organosilicate glass (SiCOH) with one methyl group to each Si (modelled as Si22C22O33H66), one Cl2 molecule; r²SCAN+rVV10 (remark: not checked against measurements; the glass is a bond-switching model; for the intact gas, which may also react with the glass); dissolution energy at the most favourable site (referenced to the free gas, negative for binding, 5-cell median): -0.43 eV; ZPE-corrected solution energy at the most stable site (relative to the free gas, negative if bound, median of 5 cells): -0.41 eV
Si(100)-p(2×2) + 6.8 HBr/nm², adsorbed on the bare buckled-dimer surface, removal of one surface atom as SiBr2(g), 1.18 nm² cell; rev-vdW-DF2//r²SCAN+rVV10 (remark: not checked against measurements; a rebuilt layer, which a real surface needn't reach; an upper bound); energy required for removal at the least strongly held site found, any ligands being taken from the surface: 1.62 eV
V_O near the interfaces of SiO₂ on polar-terminated Al₀.₂₅Ga₀.₇₅N, 5.9 Å into the amorphous SiO2 from interface 1, the metal face, (0001), of Al0.25Ga0.75N against SiO2, total charge +1, reaction: among the atoms of Si-H-Si, a step that breaks O-Si and Si-H and forms Ga-O and O-H; r2SCAN (remark: one path at one site in one model; a more direct path may be much lower; may include a change elsewhere in the stack; not checked against measurements); forward activation energy: 3.73 eV; barrier height for the reverse reaction: 0.51 eV
interstitially incorporated C close to where the SiO₂ film meets the 4H-SiC(112̄0) substrate, 1.3 Å into the amorphous SiO2 from interface 2, bonded to 1 C + 1 H + 1 O + 1 Si at charge +2, bonded to 1 O + 2 Si at charge -2; HSE06 (remark: one site in one model; the defect moves or rebonds away from this site); net magnetic moment (spin only) in charge state +1: 1 μ_B; shortest bond distance from the C atom, to a neighbouring H, charge state +1: 1.072 angstrom; net atomic charge on the C atom from IAO population analysis, charge state +1: -0.22 e; largest local magnetic moment by Hirshfeld analysis, on C, charge state +1: 0.34 μ_B
the aqueous oxidation of the Cd-Se bond of Cd(OH)(H2O)2-SeH (a cluster model of CdSe) by Br2, 3 further explicit waters, etchant at 1 mol/L, multistep oxidation; r²SCAN-D4/SMD//B3LYP-D4 (remark: this method missed its lab check; includes the metal's uptake of water; the metal may hold too few waters); Gibbs free energy of the reactant complex relative to the separated reactants at 25 °C: -5.5 kJ mol⁻¹; Gibbs energy of the second intermediate relative to the separated reactants, with the bond intact and no new group other than water on the metal after the oxidant has split, 25 °C: -88.5 kJ mol⁻¹; Gibbs energy of the third intermediate relative to the separated reactants (with the bond whole and no new group other than water on the metal after the oxidant has split, 25 °C): -121.7 kJ/mol; Gibbs energy change from the isolated reactants to the fourth transition state (cadmium–bromine bond formation) at 25 °C: -119.8 kJ mol⁻¹; Gibbs energy of the fourth intermediate relative to the separated reactants (with the bond whole and a new group other than water on the metal after the oxidant has split, 25 °C): -122.5 kJ/mol; free energy of the product complex with respect to the isolated reactants at 25 °C: -157.8 kJ mol⁻¹
the gas-phase addition RuOF4 + H2S → Ru(OH)(SH)F4; PBE0-D3(BJ)//ωB97X-D3(BJ) (remark: not checked against measurements; spin-contaminated); reaction enthalpy ΔH_r (298 K): -53.3 kJ mol⁻¹
amorphous indium gallium zinc oxide with an atomic ratio of In:Ga:Zn = 2:1:3, O atom (bonded to 1 In, 1 Ga and 2 Zn; 2.88 Å from the defect) at an O vacancy holding one H (charge +1; as H on metal; the missing O was bonded to 2 In and 1 Ga; nearest metals In at 2.1 Å, In at 2.3 Å, Ga at 2.7 Å, Zn at 3.0 Å and Ga at 3.2 Å); r2SCAN (remark: not checked against measurements; a learned potential made the glass; includes a lasting rearrangement of the glass; without the cell's charged background, about 0.2 eV higher per unit of positive charge; with the core hole its sign may differ); initial-state oxygen 1s core-electron binding energy minus its mean value in the film without defects: 0.50 eV; O 1s binding energy shift without final-state effects, relative to the same atom in the absence of the defect: 0.39 eV
unsupported (101) nanosheet comprising 8 cationic layers of orthorhombic Pbcn-Hf₀.₅Zr₀.₅O₂, indexed on a 4.9 × 5.7 × 5.2 Å cell, Hf and Zr in alternate planes, with 2 H2O taken up on each face per 41 Å² cell; r²SCAN+rVV10 (remark: not checked against measurements; it may have no barrier to the lower form; sensitive to the arrangement of H; only metastable); average net cation charge from Bader analysis in cation layer 1, counted from the termination with the higher vacuum level: 2.64 e; average net cation charge from Bader analysis in cation layer 2, counted from the termination with the higher vacuum level: 2.70 e; average net cation charge from Bader analysis in cation layer 3, counted from the termination with the higher vacuum level: 2.68 e; average net cation charge from Bader analysis in cation layer 4, counted from the termination with the higher vacuum level: 2.68 e; average net cation charge from Bader analysis in cation layer 5, counted from the termination with the higher vacuum level: 2.68 e; average net cation charge from Bader analysis in cation layer 6, counted from the termination with the higher vacuum level: 2.68 e
gaseous WO2H(OiPr), name: hydrido(isopropoxo)dioxotungsten; G0W0@ωB97X-D3(BJ)//ωB97X-D3(BJ) (remark: not checked against measurements); binding energy of occupied level 1 counted down from the HOMO, degenerate levels counted once: 11.2 eV; binding energy of occupied level 2 counted down from the HOMO, degenerate levels counted once: 11.5 eV; binding energy of occupied level 3 counted down from the HOMO, degenerate levels counted once: 11.7 eV; binding energy of occupied level 4 counted down from the HOMO, degenerate levels counted once: 12.2 eV; binding energy of occupied level 5 counted down from the HOMO, degenerate levels counted once: 12.9 eV; binding energy of occupied level 6 counted down from the HOMO, degenerate levels counted once: 13.3 eV
ZrCl₄ adsorbed on Ge(111)-(1×1)-H with monolayer H termination of the top Ge atoms, coverage 0.80 per nm², intact; RPBE-D3//r²SCAN+rVV10 (remark: not checked against measurements); ΔE_ads (negative means binding): -0.45 eV
amorphous InGaZnO₄ with 6.9 OH/nm², band of the O-H stretch of hydrogen-bonded OH bonded to Al and In (one mode per cell) at the reacting site before the step O-AlCl2* + H2O → O-AlCl(OH)* + HCl (earlier: AlCl3 monomer binds at O-H and loses Cl as HCl), 1.2 nm² cell; r²SCAN+rVV10 (remark: such values missed their lab check in r2SCAN+rVV10; one small patch, and a learned potential made the glass; rough for a hydrogen-bonded group); Morse-corrected vibrational frequency: 2748 cm-1
HfO₂ in #29, Al_Hf-Al_Hf complex, charge -1, spin 1/2, about C1 symmetry, nucleus: O with 1 Al at 2.03 Å, 2 Hf at 2.05 to 2.16 Å and 1 O at 2.23 Å, 2.23 Å from the atom with the most spin; r²SCAN on HSE06 geometries (remark: this charge is never the stable one; the electron may be partly the host's own); oxygen-17 quadrupole coupling constant (QCC): -2.91 MHz; Voronoi spin population of the atom: 0.252 electrons
gas-phase ion-pair formation e⁻ + HfCl3(hmds) → HfCl2(hmds)⁺ (rearranged) + Cl⁻ + e⁻, hmds: bis(trimethylsilyl)amido; ωB97M-V//ωB97X-D3(BJ) (remark: not checked against measurements); thermochemical threshold E_th(0 K): 7.11 eV
otherwise H-covered Si(001) with a (2×1) reconstruction, reaction B2H6(g) → BH3* + BH3(g) (dissociative adsorption; one BH3 stays on the Si atom) at the two atoms of one dimer (bare Si and bare Ge), 2.36 nm² cell; r²SCAN+rVV10 (remark: this method missed its lab check on barriers; a lower path may exist; no saddle was found; the path ends above the lowest product, and the step's own rise may be far lower); max(E_j − E_i) over all states i and later states j of the reaction path, including the desorbed state: 1.10 eV
gas-phase reaction [Sr(OMe)2]2 → 2 Sr(OMe)2; a collision-limit estimate on PBE0-D3(BJ) (remark: not checked against measurements); log10 of the upper limit to the high-pressure-limit rate constant (s⁻¹) at 300 °C: -1.3; log10 of the upper limit to the high-pressure-limit rate constant (s⁻¹) at 400 °C: 1.8
wurtzite Al0.67Sc0.33N with As on 8.33% of the anion sites, stress-free, one quasi-random Al32Sc16N44As4 cell; LDA; c-axis longitudinal speed of sound under open-circuit conditions: 8.53 km/s
single nitrogen vacancy near the interface of fully strained Al₀.₂₅Ga₀.₇₅N on (0001)-oriented GaN, 1.6 Å into the Al0.25Ga0.75N from interface 2, the N face, (000-1), of GaN against Al0.25Ga0.75N; HISS (remark: one site in one model; a metastable level in HSE06; the same calculation in HSE06 missed its lab check); ε(+3/+2) − E_VBM, GaN: 0.89 eV; ε(+2/+1) − E_VBM, GaN: 0.83 eV
bare Ir(111), band of the bend of CH bonded to two C and Pt (mixed with the bend of CH bonded to two C and Ir; the 3rd highest in wavenumber of 4 such; 2 modes per cell) at the reacting site after the step Pt(MeCp)Me3 → Pt(MeCp)Me2* + Me*, 1.0 nm² cell; PBEsol (remark: such values missed their lab check in r2SCAN+rVV10; other bonds also changed, which the equation doesn't show; the product may have lower forms); harmonic freq. (intensity-weighted avg.): 890 cm-1
SnF₄(001), reaction Sn(Me2amd)* + F* + H(Me2amd)(g) → Sn(Me2amd)2* + HF(g) (Me2amd = N,N'-dimethylacetamidinate) at a top Sn atom (originally bonded to 6 F), 1.65 nm² cell; r²SCAN+rVV10 (remark: not checked against measurements); energy change on ligand uptake: -0.13 eV
m-ZrO₂, Oᵢ center, net spin 1 μB at charge +1 and 0 μB at charge 0; r2SCAN (remark: one charge is never the lowest (negative U); one vibration describes it poorly; from an extrapolated curve; such barriers missed their lab check, and real ones can be far lower); Marcus barrier for electron capture in charge state +1: 1.25 eV
TiSi in Pnma, Ge on Si's site; RPBE on r²SCAN geometries (remark: not checked against measurements); dissolution energy of Ge with elemental bulk Ge and Si as reference states: 0.45 eV
clean Co(0001) surface, surface Co atom (bonded to 9 Co, and to O of the adsorbate; 0.1 Å above the adsorbate-free surface's top heavy atom; one of 2 alike) beside intact adsorbed butanal, coverage 1.19 per nm²; RPBE ΔSCF on r²SCAN+rVV10 geometries (remark: its lab check passed, but had no case like this; about the mean of a spin-split line); Co 2p3/2 binding energy shift relative to the substrate peak: -0.14 eV
gaseous HfH(NMe2)2, name: bis(dimethylamido)hydridohafnium; binary-encounter-Bethe (BEB) theory on G0W0 levels//ωB97X-D3(BJ) (remark: not checked against measurements); electron-impact total ionization cross section (TICS) at 8 eV: 0.575 Å²; electron-impact total ionization cross section (TICS) at 10 eV: 1.54 Å²; electron-impact total ionization cross section (TICS) at 12 eV: 3.04 Å²; electron-impact total ionization cross section (TICS) at 15 eV: 5.62 Å²; electron-impact total ionization cross section (TICS) at 20 eV: 10.7 Å²; electron-impact total ionization cross section (TICS) at 30 eV: 17.6 Å²
hydroxylated (101) face of α-cristobalite SiO₂ with 4.9 OH nm⁻² present as single silanols, gain peak (mostly the symmetric C-H stretch of CH3 bonded to Ga) in the infrared difference spectrum (after less before, reacting groups only, field normal to the surface, 20 cm-1 line width) of the step O-SiMe3* + GaMe3 → O-GaMe2* + SiMe4 (earlier: SiMe3(NMe2) binds at O-H and loses NMe2 as HNMe2), 1.6 nm² cell; r²SCAN+rVV10 (remark: such values missed their lab check in r2SCAN+rVV10; the product may have lower forms); band position (harmonic approximation): 3027 cm-1
adsorbed I atom on the Si-terminated NbSi₂(101̄2) surface precovered with 6.5 Br atoms/nm², 1.53 nm² cell; rev-vdW-DF2 (remark: the surface itself rearranges); minimum bond length from adsorbed-species iodine to surface silicon: 2.57 angstrom; minimum bond length from adsorbed-species iodine to surface niobium: 2.96 angstrom
clean Pd(111) surface, surface Pd atom (bonded to 9 Pd, and to Cl of the adsorbate; 0.1 Å above the adsorbate-free surface's top heavy atom; one of 3 alike) beside intact adsorbed HfCl4, coverage 0.95 per nm²; RPBE ΔSCF on r²SCAN+rVV10 geometries (remark: its lab check passed, but had no case like this); Pd 3d5/2 core-level binding energy (CLBE, Fermi-level reference, aligned to one measured peak): 335.11 eV; Pd 3d5/2 binding energy shift relative to the substrate peak: 0.03 eV
*HCOOH → *CHOH + *O on C₆H₆*-precovered Mo(321), 1.2 C₆H₆* nm⁻², 1.67 nm² cell; optB88-vdW//rev-vdW-DF2 (remark: not checked against measurements); reaction energy relative to isolated adsorbed species, without coadsorbate interactions: -1.22 eV
Si(001)-(2×1), otherwise clean, 1 subsurface P atom under the site, reaction SiH2Cl* → SiH2* + Cl* (decomposition of an adsorbed fragment; the group's Cl moves to a surface Si atom that is three or more bonds from its site, and its Si atom bonds to a surface Si atom that is two bonds from its site) at the two atoms of one dimer (Si-SiH2Cl and Si-Cl), 2.36 nm² cell; r²SCAN+rVV10 (remark: the reference surface relaxed to a lower form); lower bound on the TS imaginary frequency: 91 cm-1
F-terminated α-Al₂O₃(0001) (10.2 F/nm²), ligand transfer F* + AlH(CH3)2 → H* + AlF(CH3)2, which hands H to a top Al atom (originally bonded to 2 O and 2 F), 1.37 nm² cell; transition-state theory on RPBE//r²SCAN+rVV10 (remark: r2SCAN+rVV10 missed its lab check on barriers; a higher saddle may lie on the way; a lower path may exist; the products lie above the transition state; the saddle may be that of another motion; the starting site has a lower form); log10 k (k in s⁻¹) at 150 °C, starting from the adsorbed state: 8.8; log10 k (k in s⁻¹) at 250 °C, starting from the adsorbed state: 9.4; log10 k (k in s⁻¹) at 350 °C, starting from the adsorbed state: 9.9
amorphous In-Ga oxide (In:Ga = 3:1), In atom (bonded to 6 O; 2.63 Å from the defect) at interstitial H (charge +1; as a hydroxyl; nearest metals Ga at 2.4 Å, In at 2.6 Å, In at 2.7 Å, In at 3.4 Å and In at 3.6 Å); LAK on r²SCAN geometries (remark: such values missed their lab check, which had only other elements; a learned potential made the glass; the sign means little, as η is near 1); ¹¹⁵In C_Q: 227 MHz
the reaction SiH3Cl* → SiH2Cl* + H* on Si-terminated Mo3Si(110) precovered with 5.9 I per nm², 1.35 nm² cell; harmonic transition-state theory on rev-vdW-DF2 (remark: this method missed its lab check on clean surfaces' barriers; the layer rearranges into a higher form than its reference, and a lower one may exist; getting through the layer probably has a higher barrier); log10 of the forward rate constant in s⁻¹ at 200 °C: 4.2; log10 of the forward rate constant in s⁻¹ at 300 °C: 5.4; log10 of the forward rate constant in s⁻¹ at 400 °C: 6.2; log10 k_b (s⁻¹ per site, unit coverages) at 300 °C: 12.4; log10(s_r) at 300 °C, with s_r the reactive sticking coefficient without blocking by the layer: -7.8
GaAs in #216, Zn_i at the Ga-terminated core of the Lomer dislocation, Burgers vector 1/2⟨110⟩, line along ⟨110⟩, glide plane (001), core structure: 5/7 ring, one defect per 16.0 Å of line; HSE06 on r²SCAN geometries (remark: the same calculation in r2SCAN missed its lab check in Si; may be much too strong, as the cell's other dislocations add to the shear; includes the potential of a charged line, which depends on the cell; the crystal between the cell's cores is strongly sheared); dislocation binding energy of the defect with charge +2, positive if attractive: 1.44 eV